Computed values

Within LAK, Cu1 Pb1 Y1 in P6_3mc, hexagonal (r2SCAN structure) is found to have a product of bulk resistivity and electron mean free path for current along a, with constant mean free path of 65.6 ×10⁻¹⁶ Ω m², a resistivity–mean free path product for transport along c, constant-λ approximation of 139 ×10⁻¹⁶ Ω m² and a constant-mean-free-path ρλ (harmonic mean over the three principal axes) of 79.7 ×10⁻¹⁶ Ω m².